| compound | space group | theory | volume [Å³/atom] |
|---|---|---|---|
| Si6Ta2W | C222 | MACE-MPA-0 (machine-learned potential) | 14 |